First-principles data

TeOF2 [P2_12_12_1, no. 19] / r²SCAN+rVV10 / net magnetization: 0.00 Bohr magnetons per atom
AuAgRa [P-6m2, no. 187] / DFT-r2SCAN / formation energy per atom: -0.52 eV atom⁻¹